The reaction Ru(tmm)(CO)3 → Ru(tmm)(CO)2* + CO (Ru(tmm)(CO)3 = tricarbonyl(trimethylenemethane)ruthenium) at a full inhibitor layer of trimethoxy(propyl)silane (bound by Si(nPr)(OMe)3 + H* → SiC5H13O2* + CH4O; 2.8 per nm²) on a-SiO₂ with an OH site density of 4.1 sites/nm² (1.45 nm² cell) was studied in r²SCAN+rVV10 (remark: not checked against measurements; a structure isn't fully relaxed; from a constrained structure, not a true saddle; one patch of a glass that a learned potential made; the slab has a lower form), where its transition-state energy (relative to the separated reactants) equals 6.07 eV, its activation barrier (from the adsorbed state) equals 6.52 eV and its shift of the transition-state energy by the inhibitor (inhibited less uninhibited surface, each at its best site) equals 5.04 eV.